Rh15Ni48Ca in P-6m2, No. 187 / DFT (r2SCAN) / enthalpy of formation 0.04 eV per atom
Ti8Ge16O47Se in P1, No. 1 / hybrid DFT (HSE06) / enthalpy of formation -2.12 eV per atom
IrMgSr in P4/nmm, No. 129 / r2SCAN+rVV10 / enthalpy of formation -0.23 eV per atom
epsilon-tricobalt nitride / DFT (r2SCAN) / enthalpy of formation 0.17 eV per atom
PaLaO4 in P4/mmm, No. 123 / DFT (r2SCAN) / enthalpy of formation -3.96 eV per atom
AuBiO2 in Immm, No. 71 / r2SCANh / enthalpy of formation -0.74 eV per atom
Hg2Pd5Pa in P4/mmm, No. 123 / DFT (r2SCAN) / enthalpy of formation -0.51 eV per atom
ZnCaO2 in Pnma, No. 62 / r2SCANh / enthalpy of formation -2.40 eV per atom
LiBa2Sr2AgSc2HfO8Te2 in I-4m2 / DFT (r2SCAN) / enthalpy of formation -2.95 eV per atom
Zr4As3 in I-43d, No. 220 / DFT (r2SCAN) / enthalpy of formation -1.18 eV per atom
LiFeIr2 in Fm-3m / DFT (r2SCAN) / enthalpy of formation -0.17 eV per atom
Ga3AsS3 in Cc, No. 9 / r2SCAN+rVV10 / enthalpy of formation -0.69 eV per atom
Cs2Ga2O7B2 in P321, No. 150 / DFT (r2SCAN) / enthalpy of formation -2.31 eV per atom
CdCm2Se4 in Fd-3m, No. 227 / r2SCAN+rVV10 / enthalpy of formation -1.63 eV per atom
Ta3Pd6Hg2 in Immm / r2SCAN+rVV10 / enthalpy of formation -0.36 eV per atom
CuZr7C6 in R-3, No. 148 / DFT (r2SCAN) / enthalpy of formation -0.80 eV per atom
BeCdS2 in P212121, No. 19 / r2SCAN+rVV10 / enthalpy of formation -0.93 eV per atom
Mo15Se19 in P63/m / DFT (r2SCAN) / enthalpy of formation -0.58 eV per atom
Nd6O7Se2 in P2/m / DFT (r2SCAN) / enthalpy of formation -3.37 eV per atom
Rh2BiTe3 in Pc, No. 7 / DFT (r2SCAN) / enthalpy of formation -0.42 eV per atom
GaFe8Ge2 in Immm, No. 71 / DFT (r2SCAN) / enthalpy of formation 0.01 eV per atom
mullite-type Al4Bi2O9 / DFT (r2SCAN) / enthalpy of formation -2.66 eV per atom
FrAc2SbTe2 in P-3m1 / r2SCAN+D4 / enthalpy of formation -1.64 eV per atom
Al16Zn8MnW6V in Pm, No. 6 / r2SCAN+rVV10 / enthalpy of formation -0.15 eV per atom
Ga3Ir4Mn in Fd-3m, No. 227 / DFT (r2SCAN) / enthalpy of formation -0.49 eV per atom
Co6Ir4Zn2Ga7Al in C2/m / DFT (PBEsol) / enthalpy of formation -0.36 eV per atom
Ga2GeSe4 in P21, No. 4 / r2SCAN+rVV10 / enthalpy of formation -0.51 eV per atom
Mo4Bi3Sb3Te8 in P3, No. 143 / r2SCAN+D4 / enthalpy of formation -0.16 eV per atom
CuBe3AlO5 in R3m / DFT (PBEsol) / enthalpy of formation -2.53 eV per atom
Ta2TiN4 in R-3m, No. 166 / DFT (r2SCAN) / enthalpy of formation -1.22 eV per atom
Zn3ScSr in R-3m, No. 166 / r2SCAN+rVV10 / enthalpy of formation -0.34 eV per atom
PtSbSe2S2 in P3m1, No. 156 / r2SCAN+rVV10 / enthalpy of formation -0.28 eV per atom